Calculated properties

compound  symmetry  case  theory  remark  result
baddeleyite (zirconium(IV) oxide)  -  complex of Cl replacing O and Si replacing Zr (Cl_O–Si_Zr), charge 0, spin 1/2, on the O site with 3 Zr at a mean 2.09 Å, about C1 symmetry, nucleus: Zr with 7 O at 2.07 to 2.27 Å, 3.18 Å from the atom with the most spin  PBEsol on HSE06 geometries  not checked against measurements; this charge is never the stable one  quadrupolar coupling constant of ⁹¹Zr -13.9 MHz
hafnium zirconate  Pc  Sb replacing Hf (Sb_Hf), polar orthorhombic phase, Hf and Zr in alternate (001) planes, charge 0, spin 1/2, about C1 symmetry, nucleus: Zr with 7 O at 2.05 to 2.31 Å, 3.6 Å from the atom with the most spin  DFT-HSE06  this charge is never the stable one  quadrupolar coupling constant of ⁹¹Zr -22.0 MHz; asymmetry parameter of the electric-field-gradient (EFG) tensor 0.63; Voronoi spin population of the atom 0.006 electrons; d-orbital spin population in the atom's PAW sphere 0.005 electrons